Computed values

PBEsol ΔSCF on r2SCAN+rVV10 geometries predicts that an O atom (bonded to H and O, and to Zn of the surface; donating an H bond to O) of intact adsorbed H2O2 on clean amorphous InGaZnO₄ surface (coverage 0.86 per nm²) (remark: not checked against measurements; one small patch, and a learned potential made the glass; at best metastable, as a reacted form is lower; less sure, as electrons probably drifted into a level that the hole pulls down) has a ΔE_B(O 1s) relative to gas-phase H₂O₂ (O bonded to H and O) of -1.53 eV.